Calculated properties

| formula | system | theory | remark | result |
|---|---|---|---|---|
| Si(100)-(2×1), with one Cl on each dimer atom | etch step (*Si)2(*SiCl)SiCl + HCl(g) → (*Si)2SiCl2 + *SiHCl (HCl breaking the Si-Si dimer bond; doped with P; P in place of a subsurface Si, two bonds from the site), 1.18 nm² cell | r²SCAN+rVV10 | a state is metallic, and so sensitive to the k-mesh; for very heavy doping, and the dopant's effect is uncertain by about 0.1 eV; its k-points omit Γ, so the gap may be too wide | computed bandgap of the thin slab with surface states in the adsorbed-product configuration 0.00 eV |
| amorphous SiO2 with 4.1 OH per nm² | etch step (*O)3SiF + NH3(g) → (*O)2SiF(NH2) + *OH (NH3 breaking the Si-O back bond), at the Si that starts bonded to F at 1.58, O at 1.60, O at 1.61 and O at 1.63 Å, whose 1.61 Å bond breaks, 1.45 nm² cell | HSE06-D3(BJ)//r²SCAN+rVV10 | one patch of a glass that a learned potential made; one site of one small amorphous model; the reference surface relaxed to a lower form; the surface is metastable, as it has a lower form | computed initial thin-slab band gap including surface states 7.32 eV; slab valence band maximum (VBM) including surface states, relative to vacuum, before reaction -9.17 eV; lowest unoccupied level of the slab relative to the vacuum level before reaction -1.85 eV; computed bandgap of the thin slab with surface states in the adsorbed-product configuration 7.18 eV |
| amorphous Si3N4 with 4.3 NH2 and 4.3 NH per nm² | etch step (*N)3Si(NH2) + HF(g) + NH3(g) → (*N)2SiF(NH2) + *NH + NH3(g) (HF breaking the Si-N back bond, with NH3 as the proton's relay), at the Si that starts bonded to N at 1.72, N at 1.75, N at 1.77 and N at 1.77 Å, whose 1.77 Å bond breaks, 1.16 nm² cell | HSE06-D3(BJ)//r²SCAN+rVV10 | one patch of a glass that a learned potential made; one site of one small amorphous model; the surface is metastable, as it has a lower form | computed initial thin-slab band gap including surface states 4.34 eV; slab valence band maximum (VBM) including surface states, relative to vacuum, before reaction -5.17 eV; lowest unoccupied level of the slab relative to the vacuum level before reaction -0.83 eV |